Computed values

Compound, Symmetry, System, Method, Remark, Result
TiW7, Im-3m, -, GGA-PBEsol, -, density of states within about 0.4 eV of the Fermi energy 0.441 states/eV per atom
TiCrIrZn, F4̄3m, "(1 1 0) slab, 4.3 Å thick layer", r2SCAN meta-GGA, doubtful, surface energy 2.14 J/m²